First-principles data

r2SCAN+U run on Ca2AlCrO5 (Ima2) finished: maximum integrated spin magnetization within an atomic sphere = 2.35 Bohr magnetons, average spin splitting in the highest 1 eV of occupied states = 0.003 eV, mean spin-splitting energy over the first 1 eV of the unoccupied bands = 0.026 eV, energy difference E_non-AM − E_AM between the most stable non-altermagnetic and altermagnetic orders = 0.3 meV per magnetic atom
DFT (r2SCAN) run on ZrCoNiSn (F-43m) finished: bulk modulus K = 151 GPa
r2SCAN+rVV10 run on beta-gallium selenide finished: energy separation between the two highest valence bands = 1.07 eV
DFT (r2SCAN) run on Cr₂CAs (P6₃/mmc) finished: plasma frequency = 2.95 eV, √⟨v_F²⟩ = 3.06 ×10⁵ m/s, ρ·λ = 18.4 ×10⁻¹⁶ Ω m², lowest Drude plasma frequency = 2.80 eV, ħω_p (max) = 3.03 eV, product of resistivity and electron mean free path along the most favourable axis = 18.2 ×10⁻¹⁶ Ω m²
DFT (r2SCAN) run on Zr₅Co₂Pd (I4/mcm) finished: total magnetic moment per atom = 0.0 Bohr magnetons per atom
DFT (r2SCAN) run on MoCrMnGa (F4̄3m) finished: reflectivity (450 nm) = 52 %, reflectivity (550 nm) = 51 %, reflectivity (633 nm) = 53 %, reflectivity (650 nm) = 51 %
hybrid DFT (HSE06) run on BaYCuS₃ (P2₁/m) finished: theoretical band gap = 1.7 eV
DFT (r2SCAN) run on RbAm(CO₃)₂ (C2/c) finished: effective mass of electrons = 17.00 m_0
DFT (r2SCAN) run on Ca2WN3 (P-1) finished: G-modulus = 38.5 GPa, Young's modulus (Y) = 101 GPa, Poisson's ratio ν = 0.32, mass density = 5.55 g/cm³, bulk modulus = 87.9 GPa, universal anisotropy factor A_U = 1.6
DFT (r2SCAN) run on ScNi2In (P63/mmc) finished: per-atom electron population of the occupied In(5p) states = 2.7, occupied In 5p band center relative to the Fermi level = -2.89 eV
hybrid DFT (HSE06) run on CuCd₂(PO₄)₂ (P1̄) finished: largest sphere-integrated Cu moment magnitude = 0.76 Bohr magnetons
r2SCAN+rVV10 run on Fr₂VSeS₂ (C2/m) finished: hull distance = 4 meV atom⁻¹, mass density = 4.99 g/cm³, ΔE_f with SOC = -1.347 eV per atom
DFT (r2SCAN) run on Ag2GaAl (C2/c) finished: lightness in the CIE L*a*b* color space = 88, a* coordinate in CIELAB color space = 0.00, yellowness (b*) = -1, chroma C* = 1
DFT (r2SCAN) run on La₃ON₂ (Immm) finished: bulk modulus K = 132 GPa
DFT (r2SCAN) run on WNi₉In₂ (P4/mmm) finished: electronic density of states at the Fermi level N(E_F) = 0.24 per eV per atom
DFT (r2SCAN) run on ZrNbMn (Imma) finished: bulk modulus K = 115 GPa
r2SCAN shifted to the HSE06 gap run on AlCr₃VS₈ (R3m) finished: ordinary-ray index of refraction at a wavelength of 589 nm = 3.22, n (E ∥ c, λ = 589 nm) = 3.23
DFT (r2SCAN) run on CrB-type YbSi (Cmcm) finished: average volume of ytterbium atoms by Bader partitioning = 17.4 Å^3, average volume of silicon atoms by Bader partitioning = 26.1 Å^3
DFT (r2SCAN) run on Ba₂Ga₃Al₄Si (P4̄m2) finished: reflectivity (450 nm) = 62 %, reflectivity (550 nm) = 60 %, reflectivity (633 nm) = 57 %, reflectivity (650 nm) = 56 %
DFT (r2SCAN) run on Ba₇RhAu₃ (Cm) finished: partial DOS of Ba 5d states at E_F per eV and Ba atom = 0.71, partial DOS of Rh 4d states at E_F per eV and Rh atom = 0.15, partial DOS of Au 5d states at E_F per eV and Au atom = 0.029
DFT (r2SCAN) run on Na2SnF4 (C2/c) finished: per-atom electron population of the occupied Sn(5s) states = 1.6, centre of gravity of the occupied Sn 5s states with respect to the top of the valence band = -3.21 eV, per-atom electron population of the occupied Sn(5p) states = 1.0, centre of gravity of the occupied Sn 5p states with respect to the top of the valence band = -2.93 eV, per-atom electron population of the occupied F(2p) states = 5.7, centre of gravity of the occupied F 2p states with respect to the top of the valence band = -3.47 eV
r2SCAN+rVV10 run on Y4GeBi2Se (P2/m) finished: nearest-neighbour Y–Ge distance = 2.90 Å, nearest-neighbour Y–Se distance = 2.97 Å, nearest-neighbour Y–Bi distance = 3.08 Å
DFT (r2SCAN) run on KAu(IO₃)₄ (C2) finished: m_e*[100] = 2.8 m_0, effective electron mass in the b direction = 18 m_0, electron effective mass perpendicular to the ab plane = 19 m_0
DFT (r2SCAN) run on AmSiF₇ (P2₁) finished: E_form = -3.7 eV per atom